compound  space group  system  theory  energy relative to the unstrained cell [meV/atom]  shear stress [GPa]
CoNiSi6Ti  P3m1  applied [0001]–[11-20] shear of +4.5%  PET-OMat-S (machine-learned potential)  7.793  3.930